crystal & space group & case & theory & relaxed d_1,2 (top layer = 1) [Å] & relaxed d_2,3 (top layer = 1) [Å] & relaxed d_3,4 (top layer = 1) [Å] \\
\hline
dinickel silicide & #62 & free-standing 0.92 nm thick (010) film, 5 atomic layers & DFT-r2SCAN & 1.838 & 1.842 & 1.842 \\